PBEsol on HSE06 geometries run on monoclinic HfO2 [P21/c], Ca on Hf's site next to N on O's site, charge -2, spin 1/2, on the O site with 4 Hf at a mean 2.20 Å, about C1 symmetry, nucleus: O with 4 Hf at 2.11 to 2.30 Å, 2.6 Å from the atom with the most spin (remark: the sign means little, as η is near 1) finished: ¹⁷O quadrupole coupling constant = -0.77 MHz
HISS run on hexagonal lanthana, C_{La}, total spin moment of 1 μB in the 0 charge state and 0 μB in the -1 charge state, with a metastable structure in the 0 charge state (remark: it has rearranged away from the named sites; one charge is never the lowest (negative U); other motions may carry the capture; one vibration describes it poorly; such barriers missed their lab check, and real ones can be far lower) finished: ΔEb for e⁻ capture (Marcus), initial charge state 0 = 0.05 eV
HSE06 run on monoclinic ZrO2 [P21/c], Ga on Zr's site next to interstitial F, charge -1, spin 1/2, about C1 symmetry, nucleus: O with 3 Zr at 2.05 to 2.11 Å, 4.59 Å from the atom with the most spin (remark: this charge is never the stable one) finished: isotropic ¹⁷O hyperfine constant A_iso = -4.24 MHz, anisotropic ¹⁷O hyperfine coupling constant b (A∥ = a + 2b) = -2.90 MHz, ¹⁷O quadrupole coupling constant = -0.81 MHz, quadrupolar asymmetry parameter ηQ = 0.28, integrated spin magnetization in the atom's Voronoi volume = 0.016 electrons, l = 0 projected spin population in the atom's PAW sphere = 0.001 electrons
rev-vdW-DF2 run on clean (110) facet of RuAl, ordered monolayer of the alkyne C10H18 (R-C≡CH → RCC* + ½ H2, R = octyl), 3.19 × 10¹⁴ molecules/cm², 2 per cell (remark: r2SCAN+rVV10's magnetism here may be an artefact) finished: gauche defect count of the molecular tails = 0 per cell, ⟨N_bonds⟩ (molecule–surface) = 3.5 per molecule, mean molecule–substrate carbon–ruthenium bond distance = 2.05 angstrom, adsorbate–surface C–Al bond length = 2.29 angstrom
r²SCAN on HSE06 geometries run on bixbyite indium(III) oxide [Ia3̄, cubic], nearest-neighbor Al_{In}–Ga_{In} pair, charge +1, spin 1/2, on the In site with 6 O at a mean 2.18 Å and the In site with 6 O at a mean 2.19 Å, about C1 symmetry, nucleus: In with 6 O at 2.12 to 2.22 Å, 2.22 Å from the atom with the most spin finished: CQ(¹¹⁵In) = -104 MHz, integrated spin magnetization in the atom's Voronoi volume = -0.008 electrons
r²SCAN molecular dynamics run on boron nitride [F4̄3m, cubic], lattice N atom given an initial recoil energy, primary knock-on atom with 4 bonds to B, initial velocity along [0.32 -0.48 1], 26° from head-on with a bonded neighbor, aimed 0.6 Å wide of the N atom 4.4 Å ahead, 184-atom system at 0 K finished: peak displacement of the struck atom (51.4 eV recoil) = 3.25 angstrom, peak displacement of the struck atom (56.3 eV recoil) = 3.43 angstrom, peak displacement of the struck atom (61.6 eV recoil) = 3.75 angstrom
r²SCAN+rVV10 run on Ge(110), with one H on each top Ge atom, after adsorbing 4.4 HCl per nm², removal of one surface atom as GeCl4(g), 1.36 nm² cell (remark: not checked against measurements; a rebuilt layer, which a real surface needn't reach; an upper bound) finished: minimum removal energy over the sites sampled, any ligands coming from the surface = 2.13 eV
HSE06//r²SCAN+rVV10 run on single nitrogen adatom on a bare InP(110) surface (remark: the same calculation in r2SCAN+rVV10 missed its lab check on barriers; the adatom is metastable, as it's lower once it enters or rearranges the surface; it may sink or react before it hops) finished: lowest-barrier direction's hop activation energy = 1.717 eV